{"formula": "gas-phase dissociation Hf(NMe2)2(OiPr) → Hf(NMe2)2 + OiPr", "xc": "r2SCAN-D4//ωB97X-D3(BJ)", "remark": "not checked against measurements", "bond dissociation energy at 0 K [eV]": 5.24}
{"formula": "reaction Co(NH₂)(g) → Co(g) + NH₂(g)", "xc": "r2SCAN-D4//ωB97X-D3(BJ)", "remark": "not checked against measurements", "bond dissociation energy at 0 K [eV]": 2.78}
{"formula": "ZnHCl → ZnH + Cl (gas phase)", "xc": "CCSD(T)//ωB97X-D3(BJ)", "remark": "not checked against measurements", "bond dissociation energy at 0 K [eV]": 4.70}
{"formula": "COCl₂ → ClCO + Cl (gas phase)", "xc": "ωB97M-V//ωB97X-D3(BJ)", "remark": "not checked against measurements", "bond dissociation energy at 0 K [eV]": 3.30}
{"formula": "gas-phase dissociation Mo(MeCp) → Mo + MeCp", "xc": "r2SCAN-D4//ωB97X-D3(BJ)", "remark": "not checked against measurements", "bond dissociation energy at 0 K [eV]": 1.97}
{"formula": "the gas-phase dissociation Ni(CO)3(CNMe) → Ni(CO)3 + CNMe", "case": "CNMe: methyl isocyanide", "xc": "r2SCAN-D4//ωB97X-D3(BJ)", "remark": "not checked against measurements", "bond dissociation energy at 0 K [eV]": 1.51}
{"formula": "gas-phase dissociation Si(tBu)F2 → Si(tBu)F + F", "xc": "B2GP-PLYP-D3(BJ)//ωB97X-D3(BJ)", "remark": "not checked against measurements", "bond dissociation energy at 0 K [eV]": 5.26}
{"formula": "gas-phase dissociation Hf(vinyl)Cl3 → Hf(vinyl)Cl2 + Cl", "xc": "CCSD(T)//ωB97X-D3(BJ)", "remark": "not checked against measurements", "bond dissociation energy at 0 K [eV]": 5.24}